Computed values

Q: What does r2SCAN give for the Ca-Cu-In compound CaCu2In (Pmma, No. 51)?
A: The E_form is -0.28 eV per atom.